| Formula | Case | Method | Remark | Enthalpy at 298 K relative to the separated reactants [kJ/mol] |
|---|---|---|---|---|
| RuH2(PF3)3···SiH2Cl2 precursor complex on the gas-phase oxidative-addition pathway to RuH3(SiHCl2)(PF3)3 | singlet | PBE0-D3(BJ)//ωB97X-D3(BJ) | not checked against measurements | -71.7 |